At the DFT-PBEsol level, yttrium-site scandium (Sc_{Y}) in CrB-type YSi [No. 63] (1 in 16) shows an electronic density of states near the Fermi level (within about 0.4 eV) of 0.543 states/eV per atom.
According to DFT-PBEsol, Y substituting for Hf (12-fold site) in Hf4ZrRh [P4/mmm] (6.25% Y) has an electronic density of states near the Fermi level (within about 0.4 eV) of 1.069 states/eV per atom.
According to DFT-PBEsol, P substituting for O (site 3 of 4) in Cu2SO5 [C2/m] (1 in 20) (remark: doubtful: the moment doesn't fit the electron count, so bands are partly filled on this k-mesh) has an electronic density of states near the Fermi level (within about 0.4 eV) of 0.283 states/eV per atom, a spin polarisation in the vicinity of the Fermi level of -10.39 %, a net spin magnetization integrated over the cell of 4.788 μB and a maximum local spin moment of 0.626 μB.
According to DFT-r2SCAN, Au substituting for Pt (8-fold site) in LaPt4Ga6 [P-6m2] (1 in 12) has an electronic density of states near the Fermi level (within about 0.4 eV) of 0.339 states/eV per atom.
At the DFT-PBEsol level, Sb substituting for S in AgZn2MnS4 [I-42m] (1 in 16) shows an electronic density of states near the Fermi level (within about 0.4 eV) of 0.288 states/eV per atom, a spin polarisation in the vicinity of the Fermi level of 79.46 %, a net spin magnetization integrated over the cell of 15 μB and a maximum local spin moment of 3.675 μB.
According to DFT-HSE06, indium-site gallium (Ga_{In}) (12-fold site) in In5ZnCa [No. 123] (1 in 20) has an electronic density of states near the Fermi level (within about 0.4 eV) of 0.380 states/eV per atom.
At the DFT-r2SCAN level, hafnium-site sodium (Na_{Hf}) in Bi4Zr3Hf [No. 59] (1 in 4) shows an electronic density of states near the Fermi level (within about 0.4 eV) of 0.534 states/eV per atom.
At the MS1 level, Al2Co2Ti [No. 139] shows an electronic density of states near the Fermi level (within about 0.4 eV) of 0.761 states/eV per atom, a spin polarisation in the vicinity of the Fermi level of -18.92 % and a maximum local spin moment of 1.469 μB.